Simulation summary

When GaAlFe6B [#174] is calculated with LDA (remark: doubtful: it includes the strain energy of another functional's geometry), the Fe6Al2B–Fe6Ga2B mixing energy (P-62m endmembers as reference) is 0.300 meV atom⁻¹.